Simulation summary

According to r2SCAN+U, V3OF5 in Pmn21 has a volume of 11.9 Å³ per atom.
At the r2SCAN meta-GGA level, KBiP2O7 in Cmcm, orthorhombic shows a volume of 15.1 Å³ per atom.
At the r2SCAN meta-GGA level, CsTl2F3 in P-3m1, trigonal shows a volume of 23.3 Å³ per atom.
According to r2SCAN+rVV10, Cs2SnO2S in Cmcm, orthorhombic has a density of 5.11 g/cm³, an energy above competing phases of -42 meV/atom and a cohesive energy of 3.99 eV/atom.